{"formula": "Ni₃P(110)/AgAlSe₂(101) interface", "xc": "r²SCAN+rVV10 with HSE06 band edges", "remark": "this method failed a lab check: a barrier's change between two metals on one substrate", "φBn [eV]": 1.23, "φBp [eV]": 1.08}
{"formula": "ZrAg on ZnO(10-10)", "xc": "r²SCAN with HSE06 band edges", "remark": "this method failed its lab check", "φBn [eV]": -0.26, "φBp [eV]": 2.75}